Crystal; Space group; Case; Method; Remark; Result; lab value
LaPt3Al2; Cmcm; (110) surface, 6.3 Å film; MACE-MPA-0 (machine-learned potential); -; E_surf 1.26 J/m²; -
Sc4SbTe2S2; #12; -; r²SCAN; -; enthalpy of formation -1.66 eV/atom; -
AgSbTe2; C2/m; -; GAM; -; enthalpy of formation 0.02 eV/atom; AgSbTe2 (Fm-3m): formation enthalpy = -44.5 kJ/mol, or -0.115 eV/atom (298 K, EMF)
In3SeF7; #156; -; HSE06+D3; -; cell volume per atom 21.3 Å³ per atom; -
Sr2Ga2Al; C2/m; -; HSE06; doubtful: it includes the strain energy of another functional's geometry; enthalpy of formation -0.40 eV/atom; -
CaHSBr(11-20) slab; #186; 4.3 Å film; HSE06; -; computed band-gap energy 5.42 eV; -
Pd3Se8; #148; Cu replacing Pd (Cu_Pd), 1 in 9; HSE06; doubtful: it includes the strain energy of another functional's geometry; energy of substitution 0.51 eV; -
Ba2SiS4; Ama2; neutral Ba vacancy (11-fold site), 28-atom cell; HSE06; -; "computed largest spacing between adjacent energy levels near the Fermi level 2.750 eV; computed HOMO-LUMO gap 1.109 eV; net spin magnetic moment per cell 2 μB; largest atomic spin magnetic moment 0.377 μB"; -
In2Ga4Te5Se; -; As substituting for Te (site 3 of 5) in a sheet, 1 in 15; r²SCAN; doubtful; WF 5.32 eV; -
Hg2U(10-10) slab; #191; 13.2 Å film; LDA; -; WF 4.80 eV; -
Ta2VMoC2; P3m1; neutral V-on-Mo antisite, 24-atom cell, from the pure elements; r²SCAN; -; E_f -0.46 eV; -
VZrHfS6; #8; nanosheet, 2 layers; LDA; -; "near-Fermi-level density of states (DOS, window half-width ≈ 0.2 eV) 0.492 states/eV per atom; spin polarization near the Fermi level 98.61 %; largest atomic spin magnetic moment 0.994 μB"; -
Pd2TeSe6(0001) slab; #162; 4.8 Å film; GGA-PBEsol; -; E_vac − E_VBM 5.27 eV; -
RhMoTaTi(110) slab; #216; 11.1 Å film; r²SCAN; -; E_surf 2.73 J/m²; -
Ga5Ti3; #47; neutral vacancy on the Ga sublattice (V_Ga) (site 4 of 4), 32-atom cell, Ga-rich; HSE06; doubtful: it includes the strain energy of another functional's geometry; E_f 1.98 eV; -
HfTe3Se; Ama2; -; r2SCAN+SOC; -; cell volume per atom 30.5 Å³ per atom; -